r²SCAN gives a (11-20)-oriented surface of Ga₂Al₃P₅ (R3m) (slab thickness = 3.9 Å) a CBM depth below vacuum of 3.7 eV.
rev-vdW-DF2 predicts that an atomically thin sheet of Hf₂ZrTiSe₈ (C2/m) (3 layers thick) has a CBM depth below vacuum of 5.5 eV.
r²SCAN+rVV10 gives a (001)-oriented surface of SrPb₂F₆ (Immm) (slab thickness = 12.4 Å) a CBM depth below vacuum of 1.9 eV.
r²SCAN predicts that an atomically thin sheet of In₃GaSe₃S has a CBM depth below vacuum of 4.3 eV.
r²SCAN+D3(BJ)-ATM gives a (100)-oriented surface of Cd₅S₃Te₂ (Imm2) (slab thickness = 8.6 Å) a CBM depth below vacuum of 3.9 eV.
MGGAC gives a (100) surface slab of BaYb₂NiO₅ (around 7 angstroms thick, outermost nickel swapped out for platinum) (remark: doubtful; 4f levels left out) a CBM depth below vacuum of 2.0 eV.
GGA-PBEsol predicts that a (010)-oriented surface of MgZn₄Se₄Te (Imm2) (slab thickness = 4.1 Å) has a CBM depth below vacuum of 3.4 eV.
LDA predicts that a (110)-oriented surface of Pb₆S₅Te (P2/m) (slab thickness = 11.0 Å) has a CBM depth below vacuum of 4.4 eV.
r²SCAN gives a (11-20)-oriented surface of In₂Al₂PAs₃ (P3m1) (slab thickness = 6.2 Å) a CBM depth below vacuum of 4.3 eV.
mBEEF gives the (110) surface of FrK2As (Fm-3m) (8.8 Å film) a CBM depth below vacuum of 2.5 eV.
GGA-PBEsol gives a (010)-oriented surface of Sr₂ScBiO₆ (P2₁/c) (slab thickness = 11.6 Å) a CBM depth below vacuum of 4.8 eV.
HSE predicts that a neutral vacancy on the Si sublattice in a sheet of SiTe₂ (periodic cell with 24 atoms) has a CBM depth below vacuum of 3.6 eV.
GGA-PBEsol predicts that a (11-20) surface slab of KRhF₆ (around 8 angstroms thick, outermost fluorine swapped out for bromine) has a CBM depth below vacuum of 5.6 eV.
HSE gives a (100)-oriented surface of ScCuSe₂ (C2/m) (slab thickness = 12.5 Å) a CBM depth below vacuum of 3.7 eV.
HISS+SOC gives a (11-20)-oriented surface of Ba₂SnTe₃ (P-3m1) (slab thickness = 9.5 Å) a CBM depth below vacuum of 2.3 eV.
r²SCAN gives a (010) film of Sr2ScSbO6 (about 11 Å thick, with S for the outermost O) a CBM depth below vacuum of 5.2 eV.
HSE03 predicts that the (11-20) surface of KNaGe2As2 (P3m1) (3.8 Å film) has a CBM depth below vacuum of 2.1 eV.
MS-PBEl gives a (11-20)-oriented surface of SrHOBr (P6₃mc) (slab thickness = 6.2 Å) a CBM depth below vacuum of 1.3 eV.
LDA predicts that the (010) surface of YO2 (C2/m) (9.3 Å film) has a CBM depth below vacuum of 1.7 eV.
GGA-PBEsol predicts that a (010) surface slab of BaZnP (ca. 12 Å thick, in the ordered crystal's own setting, outermost Zn sites occupied by Cu) has a CBM depth below vacuum of 2.4 eV.
TASK gives an atomically thin sheet of VTe₂H (R3m) (1-layer slab) a CBM depth below vacuum of 3.7 eV.
sX-LDA gives the (001) surface of RhSbS (P213) (6.0 Å film) a CBM depth below vacuum of 4.6 eV.
r²SCAN+rVV10 predicts that an atomically thin sheet of TeO₃ (C2/m) (3 layers thick) has a CBM depth below vacuum of 6.4 eV.
r²SCAN predicts that a (101)-oriented surface of FeIn₂Se₄ (I-42m) (slab thickness = 5.1 Å) (remark: doubtful) has a CBM depth below vacuum of 4.6 eV.